First-principles data

## H-modified W(110) (4.7 H nm⁻² added to the bare surface), recoil ejection of W from the surface, θ = 0° kick along the outward normal to W, 11.54 eV, anchored by 10 W-W and 2 W-H bonds, 1.11 Å below the highest atom, 0.85 nm² cell, 0 K, single trajectory
r²SCAN molecular dynamics results
instantaneous Ek of W in the surface-normal direction at 16.19 fs: 10.16 eV
instantaneous Ek of W in the surface-normal direction at 31.59 fs: 8.58 eV
instantaneous Ek of W in the surface-normal direction at 49.19 fs: 6.85 eV
instantaneous Ek of W in the surface-normal direction at 68.99 fs: 4.97 eV
instantaneous Ek of W in the surface-normal direction at 93.19 fs: 3.30 eV
instantaneous Ek of W in the surface-normal direction at 123.84 fs: 2.05 eV